Computed values

An In atom (bonded to 4 O and 1 H; to 4 O without the defect; 1.92 Å from the defect) at interstitial H (charge -1; as H on metal; nearest metals In at 1.8 Å, In at 1.9 Å, Zn at 2.6 Å, Ga at 2.8 Å and In at 3.4 Å) in low-density a-InGaZnO4 model with ρ = 5.24 g·cm⁻³ was studied in HSE06 on r²SCAN geometries (remark: such values missed their lab check, which had only other elements; a learned potential made the glass; usually not the lowest form at this charge; includes a lasting rearrangement of the glass), where its ¹¹⁵In C_Q equals 214 MHz.
Within LAK on r²SCAN geometries, an In atom (bonded to 6 O; to 5 O without the defect; 2.67 Å from the defect) at interstitial H (charge +1; as a hydroxyl; nearest metals In at 2.6 Å, In at 2.7 Å, In at 2.8 Å, In at 2.9 Å and In at 3.0 Å) in In-Ga-O in the amorphous phase (In:Ga at. ratio 3:1) (remark: such values missed their lab check, which had only other elements; a learned potential made the glass; includes a lasting rearrangement of the glass) is found to have a ¹¹⁵In C_Q of -182 MHz.
An In atom (bonded to 6 O at 2.07 to 2.59 Å) in amorphous phase of In-Ga-Zn-O with 2:2:1 cation stoichiometry (defect-free, quenched sample 2) was studied in HSE06 on r²SCAN geometries (remark: such values missed their lab check, which had only other elements; a learned potential made the glass), where its ¹¹⁵In C_Q equals 265 MHz.
Within r²SCAN with semicore states, an In atom (bonded to 5 O at 2.04 to 2.47 Å) in amorphous phase of In-Ga-Zn-O with 4:1:1 cation stoichiometry (defect-free, quenched sample 2) (remark: such values missed their lab check, which had only other elements; a learned potential made the glass) is found to have a ¹¹⁵In C_Q of 272 MHz.
An In atom (bonded to 5 O at 2.09 to 2.22 Å) in am-In2O3 (defect-free, quenched sample 1) was studied in HSE06 on r²SCAN geometries (remark: such values missed their lab check, which had only other elements; a learned potential made the glass), where its ¹¹⁵In C_Q equals 204 MHz.
Within r²SCAN, an In atom (with a share of the trapped electrons; neighbours O at 2.14, 2.16 and 2.22 Å; nearest metal In at 2.72 Å; 3.39 Å from the defect) at interstitial H (charge -1; as a hydroxyl; nearest metals Zn at 2.5 Å, Zn at 2.6 Å, Ga at 2.7 Å, In at 2.8 Å and Ga at 3.0 Å) in amorphous phase of In-Ga-Zn-O with 2:1:1 cation stoichiometry (remark: such values missed their lab check, which had only other elements; a learned potential made the glass; the structure isn't a minimum in HSE06; metals trap two of the electrons, and in HSE06 such forms are almost never as stable as charge +1; includes a lasting rearrangement of the glass) is found to have a ¹¹⁵In C_Q of -314 MHz and an electric-field-gradient (EFG) asymmetry η of 0.57.
Within LAK on r²SCAN geometries, an In atom (bonded to 5 O at 2.06 to 2.37 Å) in amorphous phase of In-Ga-Zn-O with 1:2:1 cation stoichiometry (defect-free, quenched sample 2) (remark: such values missed their lab check, which had only other elements; a learned potential made the glass) is found to have a ¹¹⁵In C_Q of -243 MHz.